DFT results

Within r2SCAN, a Ga atom (bonded to 4 O; 3.97 Å from the defect) at an O vacancy (charge 0; the missing O was bonded to 2 In and 2 Ga; nearest metals Ga at 1.0 Å, Ga at 2.2 Å, In at 2.2 Å, In at 2.8 Å and Ga at 3.2 Å) in amorphous In-Ga-O with In:Ga = 1:5 (remark: such values missed their lab check; a learned potential made the glass) is found to have a quadrupole coupling C_Q of ⁷¹Ga of 22.8 MHz and a field-gradient asymmetry η of 0.35.
A Ga atom (bonded to 4 O; 2.38 Å from the defect) at interstitial H (charge +1; as a hydroxyl; nearest metals Ga at 2.4 Å, Ga at 2.4 Å, Ga at 2.8 Å, Ga at 3.0 Å and Ga at 3.1 Å) in amorphous Ga-Zn-O with Ga:Zn = 5:1 was studied in HSE06 on r²SCAN geometries (remark: such values missed their lab check; a learned potential made the glass; the sign means little, as η is near 1), where its quadrupole coupling C_Q of ⁷¹Ga equals 13.2 MHz.